First-principles data

Within HSE06 on r²SCAN geometries, an In atom (bonded to 6 O at 2.10 to 2.39 Å) in am-InGaZnO4 (non-defective cell, melt-quench realization 2) (remark: such values missed their lab check, which had only other elements; a learned potential made the glass) is found to have a ¹¹⁵In NQCC (C_Q) of -165 MHz.